With r2SCAN+rVV10, we obtain for orthorhombic CoLuCsSe3 (Cmcm, No. 63) an avg. Bader charge (Cs) of 0.81 e, an avg. Bader charge (Lu) of 1.90 e, an avg. Bader charge (Co) of 0.70 e and an avg. Bader charge (Se) of -1.14 e. Calculations on monoclinic Sn2GaMg8 (C2/m, No. 12) with DFT-r2SCAN yield an avg. Bader charge (Mg) of 1.27 e, an avg. Bader charge (Ga) of -3.73 e and an avg. Bader charge (Sn) of -3.19 e. Calculations on monoclinic ZrCu2Se2S (C2/m, No. 12) with DFT-r2SCAN yield an avg. Bader charge (Cu) of 0.39 e, an avg. Bader charge (Zr) of 1.96 e, an avg. Bader charge (Se) of -0.94 e and an avg. Bader charge (S) of -0.87 e. Calculations on tetragonal Al2IrTa (P4/mmm, No. 123) with DFT-r2SCAN yield an avg. Bader charge (Ta) of -0.28 e, an avg. Bader charge (Ir) of -2.76 e and an avg. Bader charge (Al) of 1.52 e. With r2SCAN+rVV10, we obtain for TlUBr6 (Cc) an avg. Bader charge (Tl) of 0.73 e, an avg. Bader charge (U) of 2.26 e and an avg. Bader charge (Br) of -0.50 e. Calculations on cubic InNaFr2Br6 (Fm-3m, No. 225) with r2SCAN+rVV10 yield an avg. Bader charge (Fr) of 0.87 e, an avg. Bader charge (Na) of 0.87 e, an avg. Bader charge (In) of 1.56 e and an avg. Bader charge (Br) of -0.70 e. With DFT-r2SCAN, we obtain for monoclinic PdBa2TeO6 (C2/m, No. 12) an avg. Bader charge (Ba) of 1.63 e, an avg. Bader charge (Pd) of 1.01 e, an avg. Bader charge (Te) of 3.34 e and an avg. Bader charge (O) of -1.27 e. With DFT-r2SCAN, we obtain for tetragonal Sn3RuLa (I4mm, No. 107) an avg. Bader charge (La) of 1.52 e, an avg. Bader charge (Ru) of -1.00 e and an avg. Bader charge (Sn) of -0.17 e. With DFT-r2SCAN, we obtain for tetragonal Sn3NiBa (I4mm, No. 107) an avg. Bader charge (Ba) of 1.21 e, an avg. Bader charge (Ni) of -0.51 e and an avg. Bader charge (Sn) of -0.23 e. With DFT-r2SCAN, we obtain for orthorhombic IrV3N (Cmcm, No. 63) an avg. Bader charge (V) of 1.18 e, an avg. Bader charge (Ir) of -1.79 e and an avg. Bader charge (N) of -1.76 e. With DFT-r2SCAN, we obtain for orthorhombic Au5Sr6As (Immm, No. 71) an avg. Bader charge (Sr) of 1.37 e, an avg. Bader charge (Au) of -1.30 e and an avg. Bader charge (As) of -1.77 e. Calculations on tetragonal AlCuGeS4 (I-4, No. 82) with DFT-r2SCAN yield an avg. Bader charge (Cu) of 0.54 e, an avg. Bader charge (Al) of 2.33 e, an avg. Bader charge (Ge) of 1.40 e and an avg. Bader charge (S) of -1.07 e. With DFT-r2SCAN, we obtain for Cs2KZn2F7 (I4/mmm) an avg. Bader charge (Cs) of 0.90 e, an avg. Bader charge (K) of 0.90 e, an avg. Bader charge (Zn) of 1.51 e and an avg. Bader charge (F) of -0.82 e. Calculations on monoclinic CrTl3Br6 (P21/c, No. 14) with r2SCAN+U+rVV10 yield an avg. Bader charge (Tl) of 0.70 e, an avg. Bader charge (Cr) of 1.50 e and an avg. Bader charge (Br) of -0.60 e. With DFT-r2SCAN, we obtain for tetragonal Al4BeSc5 (P4/mmm, No. 123) an avg. Bader charge (Sc) of 1.29 e, an avg. Bader charge (Be) of -1.24 e and an avg. Bader charge (Al) of -1.31 e. Calculations on tetragonal SnPt6Rh2 (P42/mnm, No. 136) with DFT-r2SCAN yield an avg. Bader charge (Rh) of 0.07 e, an avg. Bader charge (Pt) of -0.23 e and an avg. Bader charge (Sn) of 1.23 e. Calculations on La3Se2S (I4/mmm) with r2SCAN+rVV10 yield an avg. Bader charge (La) of 1.55 e, an avg. Bader charge (Se) of -1.52 e and an avg. Bader charge (S) of -1.60 e. Calculations on YAlSn2 (P4/mmm) with DFT-r2SCAN yield an avg. Bader charge (Y) of 1.51 e, an avg. Bader charge (Al) of -0.07 e and an avg. Bader charge (Sn) of -0.72 e. Calculations on orthorhombic MnCu3Te2S2 (Cmm2, No. 35) with DFT-r2SCAN yield an avg. Bader charge (Cu) of 0.40 e, an avg. Bader charge (Mn) of 0.94 e, an avg. Bader charge (Te) of -0.30 e and an avg. Bader charge (S) of -0.77 e. Calculations on tetragonal Cu2GdCeO2Se2 (P4mm, No. 99) with DFT-r2SCAN yield an avg. Bader charge (Ce) of 2.00 e, an avg. Bader charge (Gd) of 2.07 e, an avg. Bader charge (Cu) of 0.35 e, an avg. Bader charge (O) of -1.34 e and an avg. Bader charge (Se) of -1.04 e. Calculations on monoclinic Pt6Si5 (P21/m, No. 11) with DFT-r2SCAN yield an avg. Bader charge (Pt) of -1.11 e and an avg. Bader charge (Si) of 1.33 e. Calculations on Ba3Sr3Ca (C2/m) with DFT-r2SCAN yield an avg. Bader charge (Ba) of 0.49 e, an avg. Bader charge (Sr) of 0.02 e and an avg. Bader charge (Ca) of -1.52 e. Calculations on Ba2GeSe5 (P21/c) with r2SCAN+rVV10 yield an avg. Bader charge (Ba) of 1.47 e, an avg. Bader charge (Ge) of 1.00 e and an avg. Bader charge (Se) of -0.79 e. Calculations on Pd6Au5Sn (Immm) with DFT-r2SCAN yield an avg. Bader charge (Pd) of -0.03 e, an avg. Bader charge (Au) of -0.15 e and an avg. Bader charge (Sn) of 0.95 e. Calculations on orthorhombic Zn4Pd3Rh (Pmmm, No. 47) with DFT-r2SCAN yield an avg. Bader charge (Rh) of -0.54 e, an avg. Bader charge (Pd) of -0.46 e and an avg. Bader charge (Zn) of 0.48 e. Calculations on rhombohedral IrNi2Sc4 (R-3m, No. 166) with DFT-r2SCAN yield an avg. Bader charge (Sc) of 1.46 e, an avg. Bader charge (Ni) of -1.81 e and an avg. Bader charge (Ir) of -2.22 e. Calculations on orthorhombic Cd(BrO3)2·2H2O (P212121, No. 19) with r2SCAN+rVV10 yield an avg. Bader charge (Cd) of 1.45 e, an avg. Bader charge (H) of 0.63 e, an avg. Bader charge (Br) of 2.14 e and an avg. Bader charge (O) of -1.03 e. With r2SCAN+U, we obtain for monoclinic CrSiO3 (C2/c, No. 15) an avg. Bader charge (Cr) of 1.52 e, an avg. Bader charge (Si) of 3.33 e and an avg. Bader charge (O) of -1.62 e. Calculations on Ba5Bi2 (C2/c) with r2SCAN+rVV10 yield an avg. Bader charge (Ba) of 0.79 e and an avg. Bader charge (Bi) of -1.93 e. With DFT-r2SCAN, we obtain for URuH5 (Immm) an avg. Bader charge (U) of 1.98 e, an avg. Bader charge (Ru) of 0.07 e and an avg. Bader charge (H) of -0.41 e. With DFT-r2SCAN, we obtain for PaPt5 (F-43m) an avg. Bader charge (Pa) of 2.09 e and an avg. Bader charge (Pt) of -0.42 e. Calculations on monoclinic SiPN3 (P21, No. 4) with DFT-r2SCAN yield an avg. Bader charge (Si) of 3.22 e, an avg. Bader charge (P) of 3.64 e and an avg. Bader charge (N) of -2.29 e.